Calculated properties

Within GAM, a (001) slab of Co4Ni [Immm] (18.3-Å-thick slab) is found to have a DOS within ~0.2 eV of EF of 1.180 states/eV per atom, an electron spin polarization in an energy window around EF of -77.34 % and a highest spin moment of any atom of 1.909 μB.
Within r2SCAN meta-GGA, a (10-10) slab of CoNiAs [P-62m] (10.4-Å-thick slab) is found to have an E_surf of 1.56 J/m2.
A neutral Al antisite on the Hf site in Hf2Cr3Al [R-3m] (24-atom supercell, referenced to the pure elements) was studied in DFT (PBEsol), where its formation enthalpy equals 0.50 eV.
N replacing O (site 5 of 6) in Cd3InGaO6 [R3m] (dopant: N, 16.7%) was studied in PBE0 (remark: doubtful: differences from other cells or methods may come from unequal k-meshes, smearings or other settings), where its highest spin moment of any atom equals 0.703 μB.
A two-dimensional (2D) nanosheet of Hf2ZrSnS8 [Pm] (1L) was studied in vdW-DF-C09 (remark: doubtful: it includes the strain energy of another functional's geometry), where its heat of formation equals -1.38 eV atom⁻¹.
A neutral vacancy on the Sc sublattice (site 1 of 3) in Sc5GaN6 [C2/m] (36-atom supercell, referenced to the pure elements) was studied in PET-OMat-S (machine-learned potential), where its formation enthalpy equals 8.95 eV.
U3Sb4 [I-43d] was studied in r2SCAN meta-GGA (remark: doubtful: the moment doesn't fit the electron count, so bands are partly filled on this k-mesh), where its highest spin moment of any atom equals 2.274 μB. In experiments on it, the ordered moment is 1.72 μB (Th3P4 type, for U, U1-4 sites, net moment along [001]).
Within DFT (PBEsol), Ag3Au3Cu [Imm2] is found to have an atomic volume of 16.1 Å3/atom.
A (100) slab of TaMo [P4/nmm] (6.4-Å-thick slab) was studied in EAM (force field), where its E_surf equals 2.54 J/m2.
Within r2SCAN meta-GGA, Hf3MoS4Te2Se2 [Cm] is found to have an average distance between Hf and its 6 nearest neighbours of 2.646 Å and an average distance between Mo and its 6 nearest neighbours of 2.589 Å.
Within r2SCAN meta-GGA, Si replacing C in Ti3ZnCN [P-3m1] (site fraction 1/8) is found to have a unit cell dimension a of 3.080 Å, a c of 18.24 Å, an average distance from the impurity site to the 6 nearest atoms of 2.318 Å and a volumetric strain based on volume per atom of 2.256 %.
Within rVV10, a sheet of Hf4ZrSe8Te2 [Cm] (1 layer) is found to have a work function of 5.08 eV.
Within BLYP+D3(BJ), a (100) slab of ordered Mg0.6Hg0.4Se [I-4m2] (6.4-Å-thick slab) is found to have an electron affinity (EA) of 3.69 eV.
Within rSCAN, Zn3SSeTe [Imm2] is found to have a reciprocal of the direction-averaged inverse hole effective mass of 0.290 m_e.
Within LAK, TiCr2 [Fd-3m] is found to have a DOS within ~0.4 eV of EF of 0.558 states/eV per atom.
VCr2Mn3 [P4/mmm] was studied in r²SCAN+rVV10, where its DOS within ~0.2 eV of EF equals 1.189 states/eV per atom.
A neutral Br vacancy in BaO6Br2 [C2/c] (36-atom cell, from the pure elements) was studied in vdW-DF-cx (remark: doubtful: it includes the strain energy of another functional's geometry), where its formation enthalpy equals 1.01 eV.
Within r2SCAN meta-GGA, a (100) slab of Hf2ZnSi [P21/m] (9.9-Å-thick slab) is found to have a mean nearest-neighbor separation of 2.582 Å, a film thickness (nucleus to nucleus) of 8.955 Å and a min. internuclear distance of 2.411 Å.
Li replacing Cu in Pt2CuZn [P4/mmm] (site fraction 1/8) was studied in HSE06 hybrid DFT, where its substitution energy equals -0.78 eV.
Ga7Te10 [R32] was studied in DFT-LDA, where its calculated widest band gap in the vicinity of the Fermi level equals 0.808 eV and its calculated ε(lowest unoccupied) − ε(highest occupied) equals 0.808 eV.
Sb6Se4Te5 [C2/m] was studied in MACE-MPA-0+D3(BJ) (machine-learned potential), where its bulk modulus equals 32 GPa.
Cu replacing Rh in Ti5Rh3 [Im-3m] (site fraction 1/12) was studied in HISS, where its DOS within ~0.4 eV of EF equals 0.686 states/eV per atom.
Sb replacing Bi in BiInMn2O6 [R3] (site fraction 1/4) was studied in vdW-DF-C09, where its calculated ε(lowest unoccupied) − ε(highest occupied) equals 0.188 eV.
Within DFT (PBEsol), ZrNi3Si2 [P6/mmm] is found to have a DOS within ~0.4 eV of EF of 0.829 states/eV per atom, an electron spin polarization in an energy window around EF of -2.41 % and a highest spin moment of any atom of 0.153 μB.